WTiSi2 (space group Pmc21), -0.75% uniaxial strain along [010] by DFT (r2SCAN) => longest center-to-vertex distance in the W coordination polyhedron 2.596 Å, mean ε_trans 0.226 %
orthorhombic WMo3S8 (space group #25), (010) in-plane biaxial strain of +1.5% by r2SCAN+D3(BJ) => longest center-to-vertex distance in the W coordination polyhedron 2.414 Å, εzz (z normal to the (010) plane) -0.556 %
WMoS2Se2 (space group Pm), -3% biaxial strain in the (001) plane by PBE+D3(BJ) => longest center-to-vertex distance in the W coordination polyhedron 2.520 Å, εzz (z normal to the (001) plane) 1.660 %
orthorhombic W3O5Se4 (space group #38), at 1.5 gigapascals by rev-vdW-DF2 => longest center-to-vertex distance in the W coordination polyhedron 1.943 Å, volumetric strain -4.313 %
monoclinic WSi3O8 (space group #5), [001] axis strained uniaxially by -1% by DFT (PBEsol) => longest center-to-vertex distance in the W coordination polyhedron 1.873 Å, mean ε_trans 0.080 %
monoclinic HfWTi2O8 (space group #6), [100] axis strained uniaxially by -3% by DFT (r2SCAN) => longest center-to-vertex distance in the W coordination polyhedron 2.039 Å, mean ε_trans 1.127 %
W4MoN5 (space group Cm), +2% uniaxial strain along [100] by DFT (PBE) => longest center-to-vertex distance in the W coordination polyhedron 2.266 Å, mean ε_trans -0.658 %
monoclinic NbWS4 (space group #8), [001] axis strained uniaxially by +0.8% by PBE+D3(BJ) => longest center-to-vertex distance in the W coordination polyhedron 2.420 Å, mean ε_trans -0.139 %